compound, symmetry, system, method, ΔE_sub [eV]
Zr5Te6, P-3m1, "sulfur dopant on a tellurium site (site 3 of 3), 1-in-18 replacement", PET-MAD-S 1.6 (machine-learned potential), -0.94